DFT results

1. CoSr2O4 (Pmmn, orthorhombic): r2SCAN+U free-carrier plasma frequency 1.77 eV, root mean square (RMS) electron velocity on the Fermi surface 5.79 ×10⁵ m/s, resistivity–mean free path product (ρλ) 90.3 ×10⁻¹⁶ Ω m², smallest principal plasma frequency 0.18 eV, maximum plasma energy ħω_p 3.05 eV, ρ × λ (best axis) 30.6 ×10⁻¹⁶ Ω m²
2. lecontite (NH4NaSO4·2H2O): HSE06 theoretical lowest direct bandgap 7.07 eV, theoretical fundamental gap including spin–orbit effects 7.03 eV
3. GaAu2BaGe (P4/nmm, tetragonal): r²SCAN minimum gold–gallium bond distance d_min 2.65 Å, minimum gold–germanium bond distance d_min 2.66 Å, minimum barium–germanium bond distance d_min 3.50 Å
4. PaInGe2O8 (I-4m2, tetragonal): r²SCAN E_form -2.37 eV/atom